Calculated properties

RhCo7 in P-6m2 (-2.4% (11-20) biaxial strain) was studied in r²SCAN, where its net magnetization equals 1.69 μB/atom.